Sc on Au's site at the coherent twin boundary on (111) in gold (No. 225) (relative to the bulk site) was studied in PBEsol on rescaled r2SCAN geometries (VASP) (remark: not checked against measurements), where its site energy (0.0 Å from the fault's middle, in hexagonal stacking) equals 0.029 eV and its site energy (2.4 Å from the fault's middle, in cubic stacking) equals -0.007 eV.
Within PBEsol, the solute Fe on the (111) surface of Pt (Fm-3m) (unreconstructed, with the B step (close-packed, with a triangular microfacet), on the vicinal (332) surface with terraces 12.8 Å wide, one Fe per 8.3 Å of step, relative to Fe in place of a top-layer Pt atom in the terrace's middle) (remark: not checked against measurements) is found to have a site energy (in place of a step-edge Pt atom) of -0.06 eV, a site energy (in place of a top-layer Pt atom at the step's foot) of -0.05 eV, a site energy (attached to the step as an adatom, with the extra Pt atom at the bulk's energy) of 0.35 eV and a site energy (as an adatom on the terrace, with the extra Pt atom at the bulk's energy) of 1.10 eV.